Within HSE06 on r²SCAN geometries, an O atom (neighbours Ga at 1.85 Å (which has 4 O), Zn at 1.87 Å (3 O), In at 2.27 Å (6 O), In at 2.39 Å (6 O); 3.02 Å from the defect) at an O vacancy (charge 0; the missing O was bonded to 2 Ga and 1 Zn; nearest metals Ga at 1.6 Å, Ga at 1.6 Å, Zn at 2.0 Å, Zn at 3.8 Å and In at 3.8 Å) in amorphous-phase InGaZnO₄ (remark: such values missed their lab check; a learned potential made the glass) is found to have a quadrupole coupling C_Q of ¹⁷O of 3.31 MHz and a field-gradient asymmetry η of 0.35.